LaCuO3 (Pm-3m) (double counting: following, kelvin: 600) was studied in r2SCAN+DMFT at 600 K, paramagnetic, where its paramagnet's gap by DMFT equals 0.0 eV.

Within r2SCAN+DMFT at 600 K with a fixed double counting, paramagnetic, Heusler GaNbCo₂ (double counting: fixed, kelvin: 600) is found to have a paramagnet's gap by DMFT of 0.0 eV.

calcium rhenium oxide (Ca₂Re₂O₇) (Cmc2₁) (double counting: following, kelvin: 600) was studied in r2SCAN+DMFT at 600 K, paramagnetic, where its paramagnet's gap by DMFT equals 0.0 eV.

Within r2SCAN+DMFT at 600 K with a fixed double counting, paramagnetic, iron cobalt arsenide (FeCoAs) (F-43m) (double counting: fixed, kelvin: 600) is found to have a paramagnet's gap by DMFT of 0.0 eV, a paramagnet's largest lasting local moment along one axis by DMFT of 2.49 μB and a largest instantaneous local moment along one axis by DMFT of 2.75 μB.

Within r2SCAN+DMFT at 600 K with a fixed double counting, paramagnetic, intermetallic Fe₃Rh₂Ga (Immm) (double counting: fixed, kelvin: 600) is found to have a paramagnet's gap by DMFT of 0.0 eV, a paramagnet's largest lasting local moment along one axis by DMFT of 2.68 μB and a largest instantaneous local moment along one axis by DMFT of 2.88 μB.

Within r2SCAN+DMFT at 600 K with a fixed double counting, paramagnetic, LaNi4Ru (Cmmm) (double counting: fixed, kelvin: 600) is found to have a paramagnet's gap by DMFT of 0.0 eV.

Within r2SCAN+DMFT at 600 K with a fixed double counting, paramagnetic, intermetallic HfTaCo₅Ni (Immm) (double counting: fixed, kelvin: 600) is found to have a paramagnet's gap by DMFT of 0.0 eV.

scandium manganese germanide (ScMn₆Ge₆) (P6/mmm) (double counting: fixed, kelvin: 600) was studied in r2SCAN+DMFT at 600 K with a fixed double counting, paramagnetic, where its paramagnet's gap by DMFT equals 0.0 eV.